Simulation summary

With HSE06 on r2SCAN geometries, we obtain for interstitial H at the 30° Shockley partial in Si (Fd-3m) (Burgers vector 1/6⟨112⟩, line along ⟨110⟩, glide plane (111), core structure: glide set, with its core atoms paired along the line, one defect per 15.4 Å of line) (remark: the same calculation in r2SCAN missed its lab check) an E_b to the dislocation (E_b > 0 attractive), E_F − E_VBM = 0.16 eV of 0.58 eV and an E_b to the dislocation (E_b > 0 attractive), E_F − E_VBM = 1.11 eV of 0.64 eV.
Calculations on H substituting for N at an undissociated basal screw dislocation in GaN (gallium nitride) (P6_3mc, hexagonal) (Burgers vector 1/3⟨11-20⟩, line along ⟨11-20⟩, core structure: shuffle set, in the middle of a six-membered ring, one defect per 12.7 Å of line) with dielectric-dependent r2SCAN hybrid on r2SCAN geometries (remark: the same calculation in r2SCAN missed its lab check in Si) yield a binding energy to the dislocation in charge state +2 (positive = attractive) of 1.89 eV.
With HSE06 on r2SCAN geometries, we obtain for substitutional Ti on the Si site at the Si-core 90° Shockley partial in the basal plane of SiC (silicon carbide) (P6_3mc, hexagonal) (4H polytype, Burgers vector 1/3⟨1-100⟩, line along ⟨11-20⟩, glide plane (0001), core structure: glide set, with the single-period reconstruction, one defect per 12.3 Å of line) (remark: the same calculation in r2SCAN missed its lab check in Si) an E_b to the dislocation (E_b > 0 attractive), E_F − E_VBM = 0.76 eV of 1.35 eV and an E_b to the dislocation (E_b > 0 attractive), E_F − E_VBM = 2.61 eV of 0.71 eV.
With r2SCAN meta-GGA, we obtain for Mn substituting for Ga at the Ga core of a 90° Shockley partial in GaAs (gallium arsenide) (F-43m, cubic) (Burgers vector 1/6⟨112⟩, line along ⟨110⟩, glide plane (111), core structure: glide set, with the double-period reconstruction, one defect per 16.0 Å of line) (remark: this method missed its lab check in Si; includes the potential of a charged line, which depends on the cell) a defect–dislocation interaction energy at E_F = E_g/2 above the VBM, attraction counted as positive, charge +1 at the core and -1 in bulk of 0.19 eV, a binding energy to the dislocation in charge state +1 (positive = attractive) of 1.06 eV and a binding energy to the dislocation in charge state -1 (positive = attractive) of 0.16 eV.
Calculations on substitutional Mo on the Rh site at the 1/2⟨110⟩ edge dislocation in Rh (rhodium) (Fm-3m, cubic) (dislocation with b = 1/2⟨110⟩ lying along ⟨112⟩ in the (111) slip plane, defect–image distance 9.3 Å along the line) with DFT (PBEsol) (remark: the same calculation in r2SCAN missed its lab check in other metals) yield an E_b to the dislocation, positive if attractive of 0.27 eV.